Calculated properties

At the r²SCAN+rVV10 level, trigonal RbCsZn2P2 (space group P-3m1, trigonal) shows a directionally averaged hole effective mass (harmonic mean) of 0.221 m₀. At the LAK level, hexagonal LiTaTe2 (space group P6_3/mmc, hexagonal) shows a directionally averaged hole effective mass (harmonic mean) of 0.808 m₀. At the PBEsol+D3(BJ) level, hexagonal LiICl2 (space group P6_3/mmc, hexagonal) shows a directionally averaged hole effective mass (harmonic mean) of 0.779 m₀. At the DFT (PBEsol) level, rhombohedral CsLaO2 (space group R-3m, rhombohedral) shows a directionally averaged hole effective mass (harmonic mean) of 1.059 m₀, a Hill-averaged shear modulus G_H of 34.16 GPa, a Hill-averaged Young's modulus of 88.54 GPa, a C11 of 152.8 GPa and a C12 of 55.87 GPa. At the r²SCAN+SOC level, rhombohedral Al7P4Sb3 (space group R3, rhombohedral) shows a directionally averaged hole effective mass (harmonic mean) of 0.327 m₀. At the r²SCAN+rVV10 level, monoclinic HfSi2O6 (space group Cm, monoclinic) shows a directionally averaged hole effective mass (harmonic mean) of 1.851 m₀. At the r2SCAN meta-GGA level, orthorhombic LaGeNO2 (space group Imma, orthorhombic) (remark: doubtful) shows a directionally averaged hole effective mass (harmonic mean) of 0.895 m₀. According to r²SCAN+rVV10+SOC, monoclinic YAgPb2S4 (space group P2/m, monoclinic) (remark: doubtful) has a directionally averaged hole effective mass (harmonic mean) of 0.323 m₀. According to rev-vdW-DF2, AsSeBr (space group P3m1) has a directionally averaged hole effective mass (harmonic mean) of 0.670 m₀, a Hill-averaged shear modulus G_H of 17.11 GPa, a Hill-averaged Young's modulus of 42.97 GPa, a C11 of 80.47 GPa and a C12 of 23.44 GPa. At the AM05 level, monoclinic Zn2Si2P3Sb (space group C2, monoclinic) shows a directionally averaged hole effective mass (harmonic mean) of 0.208 m₀. According to DFT (PBEsol), NaInS2 (space group P3m1) has a directionally averaged hole effective mass (harmonic mean) of 0.698 m₀. At the r2SCAN meta-GGA level, orthorhombic Fr2Se3 (space group Cmc2_1, orthorhombic) shows a directionally averaged hole effective mass (harmonic mean) of 2.641 m₀. At the rev-vdW-DF2 level, tetragonal MgGa2Te4 (space group I-4, tetragonal) shows a directionally averaged hole effective mass (harmonic mean) of 0.278 m₀. According to r2SCAN meta-GGA, rhombohedral GaAlB2N4 (space group R3m, rhombohedral) has a directionally averaged hole effective mass (harmonic mean) of 0.637 m₀. At the DFT (PBEsol) level, tetragonal Cs2TaSI5 (space group I4mm, tetragonal) shows a directionally averaged hole effective mass (harmonic mean) of 0.752 m₀, a Hill-averaged shear modulus G_H of 5.83 GPa, a Hill-averaged Young's modulus of 14.81 GPa, a C11 of 23.34 GPa, a C12 of 3.76 GPa and a C13 of 6.98 GPa. According to PBEsol+D3(BJ), RbZnInBr6 (space group P312) has a directionally averaged hole effective mass (harmonic mean) of 1.449 m₀.